Calculated properties

Q: What does PET-OMAD-S+D3(BJ) (machine-learned potential) give for orthorhombic BaCl2?
A: The shear modulus (VRH average) is 14.57 GPa, the VRH Young's modulus is 38.69 GPa, the ν_H is 0.327, the polycrystalline longitudinal elastic wave velocity v_l is 3.662 km/s, the v_t (polycrystal) is 1.856 km/s and the θ_D from elastic constants is 205.8 K.

Q: What does PBEsol give for MnCoB2 (Pmn21)?
A: The D_calc is 7.156 g/cm^3, the avg. NN distance r_NN is 1.962 angstrom, the unit-cell edge length a is 3.016 angstrom, the unit cell dimension b is 5.237 angstrom, the c-axis lattice parameter is 3.982 angstrom and the average distance from the Mn site to its 7 nearest neighbors is 2.153 angstrom.